Calculated properties

LiAg2Al [Fm-3m], neutral Li vacancy, 32-atom cell, from the pure elements
functional: DFT-r2SCAN
ΔE$_f$: 1.37 eV

SnSi$_3$CGe$_3$ [P3m1, no. 156], neutral Ge on the Sn site, 32-atom supercell, referenced to the pure elements
functional: DFT-r2SCAN
remark: doubtful: it includes the strain energy of another functional's geometry
ΔE$_f$: 0.59 eV